Calculated properties

At the DFT-PBEsol level, Ba<sub>5</sub>Mg [P4/mmm] (remark: doubtful) shows a phonon contribution to the basal-plane electrical resistivity at 300 K of 104.0 μΩ cm, a phonon contribution to the c-axis resistivity at 300 K of 261.0 μΩ cm, a total EPC strength λ of 0.536 and a mean free path l<sub>e</sub> of conduction electrons at 300 K of 2.282 nm. According to DFT (r2SCAN), Si<sub>7</sub>Sn [Pmm2] has a longest Sn bond length in the first coordination shell of 2.568 Å.